Simulation summary

1. Nb_1 on Mo(100): transition-state theory on r2SCAN+rVV10 with PBEsol's prefactor (remark: this method missed its lab check on barriers; the slab's magnetism may be an artefact; the prefactor is assumed, and may be tenfold off) atomic exchange rate per path, adatom with surface atom, at 25 °C 1.5e-14 s⁻¹, atomic exchange rate per path, adatom with surface atom, at 100 °C 3e-09 s⁻¹, atomic exchange rate per path, adatom with surface atom, at 250 °C 0.0033 s⁻¹, atomic exchange rate per path, adatom with surface atom, at 400 °C 7.2 s⁻¹
2. adsorbed Al monomer on Cu(100) stretched biaxially by 3%: transition-state theory on r2SCAN+rVV10 (remark: not checked against measurements; the prefactor is assumed, and may be tenfold off) atomic exchange rate per path, adatom with surface atom, at 25 °C 87000 s⁻¹, atomic exchange rate per path, adatom with surface atom, at 100 °C 3.3e+06 s⁻¹, atomic exchange rate per path, adatom with surface atom, at 250 °C 2.1e+08 s⁻¹, atomic exchange rate per path, adatom with surface atom, at 400 °C 2.2e+09 s⁻¹
3. Mg_1 on Au(100): transition-state theory on RPBE with r2SCAN+rVV10's prefactor (remark: the same calculation in r2SCAN+rVV10 missed its lab check on barriers; the prefactor is assumed, and may be tenfold off) atomic exchange rate per path, adatom with surface atom, at 25 °C 7.1e+10 s⁻¹, atomic exchange rate per path, adatom with surface atom, at 100 °C 1.7e+11 s⁻¹
4. adsorbed W monomer on compressively strained Al(111) (1.5%, biaxial): transition-state theory on RPBE (remark: not checked against measurements; the adatom is metastable, as it's lower once it enters or rearranges the surface; the prefactor is assumed, and may be tenfold off) atomic exchange rate per path, adatom with surface atom, at 25 °C 58000 s⁻¹, atomic exchange rate per path, adatom with surface atom, at 100 °C 3e+06 s⁻¹, atomic exchange rate per path, adatom with surface atom, at 250 °C 2.9e+08 s⁻¹, atomic exchange rate per path, adatom with surface atom, at 400 °C 3.9e+09 s⁻¹